Calculated properties

[a mean-field microkinetic model on RPBE//rev-vdW-DF2 (worse than guessing on published processes)] thermal ALD of PtSi on Si-terminated PtSi(011) (axes b < a < c) from PtCl2(CO)2, then SiHCl3, then H2, doses: 10 Pa for 2 s then 100 Pa for 10 s then 100 Pa for 10 s, with 5 s purges (remark: this model missed its lab check; growth from the precursor alone may be false; the model has no sink for the precursor's carbon, so any that stays limits growth; some by-products' volatility is assumed; saturation is unsure, as dense layers rebuild the surface; no growth of PtSi, with solid C favoured; that may be false, as this functional puts deposition too far uphill): net Pt GPC at 200 °C = 0.00 atoms/nm², net Si GPC at 200 °C = 0.00 atoms/nm²